Simulation summary

compound; symmetry; method; mixing enthalpy with respect to Fmm2 LaSnO2Br and Fmm2 BiSnO2Br [meV/atom]
LaBi2Sn3O6Br3; Cm; HSE06; -8.923